| Formula | Space group | Case | Functional | Remark | Result |
|---|---|---|---|---|---|
| GeO₅Sc₂ | C2/c, no. 15 | - | DFT-r2SCAN | - | net spin moment 0.00 μB per atom |
| AgPS | Pnma, no. 62 | gap: HSE06, wavelength: 589, thickness: 500 | r2SCAN with independent particles and HSE06's gap | - | spread in the absorption edge across light polarizations 0.79 eV; abs. coeff. (589 nm) 2.71 per μm; maximum theoretical power conversion efficiency (PCE) of a solar absorber layer 500 nm thick 21.8 %; independent-particle electronic dielectric constant 8.36 |
| Li3NiFe4O8 | P-4m2 | - | r2SCAN+U | - | ΔHf -1.76 eV/atom |
| MnP-type ZrTe | Pnma | - | time-dependent r2SCAN | - | main EELS peak energy (TDDFT) 18.0 eV |
| iron aluminum silicide (Fe₈Al₂Si) | C2/m, no. 12 | - | Meep, on r2SCAN | - | wire-grid PER at 248 nm 23.6 dB; wire-grid polarizer transmittance at 248 nm 44 % |
| (110) ordered In₀.₈₇₅Ga₀.₁₂₅P surface | F-43m, no. 216 | - | r2SCAN+rVV10 | - | E_surf 0.85 J/m² |
| sodium beryllium antimonide (NaBeSb) | P6₃/mmc, no. 194 | - | r2SCAN's bands fitted to HSE06's (with spin-orbit coupling) | - | E_CBM − E_VBM of the bands used (HSE06+SOC) 1.29 eV |
| GeSi7 | P-43m | wavelength: 580, thickness: 600, diameter: 10, bias: 0.5, gap: HSE06, bands: semilocal, shift: 0.19 | HSE06, with r2SCAN's spin-orbit correction and a shift set by hand | with an input set by hand | theoretical energy gap of the photodiode's absorbing layer 1.12 eV |